First-principles data

Within r2SCAN-L, Sc2GeSe (R-3m, rhombohedral) is found to have a density of states within about 0.4 eV of the Fermi level of 0.235 states/eV per atom.
Within optB86b-vdW, Co substituting for Ir in IrSn2 (Fm-3m) (1 in 8) is found to have a density of states within about 0.4 eV of the Fermi level of 0.471 states/eV per atom.
PdGeTe (P213, cubic) was studied in r2SCAN+SOC, where its density of states within about 0.4 eV of the Fermi level equals 0.298 states/eV per atom.
A Se dopant on a Te site in La5InTe4 (I4/m, tetragonal) (sublattice concentration 1/16) was studied in GGA-PBEsol, where its density of states within about 0.4 eV of the Fermi level equals 0.557 states/eV per atom.
Within optPBE-vdW, an In dopant on a Ga site in Sc4RhPd2Ga (R-3m, rhombohedral) (sublattice concentration 1/4) is found to have a density of states within about 0.4 eV of the Fermi level of 0.657 states/eV per atom.
Within TM, a Si dopant on an Al site (next to 6 Al, 2 Cu and 4 W) in W2RuCuAl4 (Pmm2, orthorhombic) (sublattice concentration 1/16) is found to have a density of states within about 0.4 eV of the Fermi level of 0.484 states/eV per atom.
Within HSE03, B substituting for Ga (site 4 of 6) in Ga6N3P2As (Pm) (1 in 12) is found to have a density of states within about 0.4 eV of the Fermi level of 0.022 states/eV per atom.
Within GGA-PBEsol, RuNi3Ge2 (Pmc21, orthorhombic) is found to have a density of states within about 0.4 eV of the Fermi level of 0.631 states/eV per atom.